clean (110) surface of molybdenum in comparison with amorphous InGaZnO4 bearing 6.9 OH per square nanometer, initial uptake of MoF6 with no inhibitor, precursor pressure at the surface 10 Pa / transition-state theory on rev-vdW-DF2//r2SCAN+rVV10 (no better than guessing on published processes) (remark: this method missed its lab check on sticking probabilities; first steps on ideal surfaces, not a film's selectivity; one patch of a glass that a learned potential made; the slab has a lower form; this approach missed its lab check on selectivity; uptake on Mo(110) may be too high) / log10 of the uptake rate ratio of Mo(110) to InGaZnO4 at 250 °C: 0.0 / log10 of the uptake rate ratio of Mo(110) to InGaZnO4 at 400 °C: 0.0 / log10 of the uptake rate ratio of Mo(110) to InGaZnO4 at 550 °C: 0.2